formula  symmetry  functional  average distance from Ca to its 4 nearest neighbors [Å]
Ga₂Ca₃As₄  C2/c  HSE  2.995